Computed values

Task: estimate the r2SCAN+U result for Li₅Cu₃Mn₄O₁₂ (C2/m).
Answer: bulk modulus K 129 GPa

Task: estimate the r2SCAN+U result for SrMnZr₂O₆ (R3).
Answer: bulk modulus K 159 GPa

Q: What does r2SCAN give for La5Mn3N8 (P4/mmm)?
A: The bulk modulus K is 116 GPa.

Task: estimate the r2SCAN result for LiMnP (P4/nmm).
Answer: bulk modulus K 54 GPa

Q: What does r2SCAN give for Nb2CuAl3 (P63/mmc)?
A: The bulk modulus K is 163 GPa.

Q: What does r2SCAN+U+rVV10 give for Cu3PdO4 (Cmmm)?
A: The bulk modulus K is 174 GPa.

Q: What does r2SCAN give for Co₂NiIn₇ (I4/mmm)?
A: The bulk modulus K is 81 GPa.

Q: What does r2SCAN give for V₅Fe₁₀Ga₄Ge (I4/m)?
A: The bulk modulus K is 159 GPa.

Task: estimate the r2SCAN result for Cr3GaC (Pm-3m).
Answer: bulk modulus K 144 GPa

Task: estimate the r2SCAN result for Na2Mn2GeO5 (Pnma).
Answer: bulk modulus K 76 GPa

Task: estimate the r2SCAN+U result for Cu₂O(SO₄) (C2/c).
Answer: bulk modulus K 118 GPa

Task: estimate the r2SCAN result for Z-phase CrTaN (P4/nmm).
Answer: bulk modulus K 267 GPa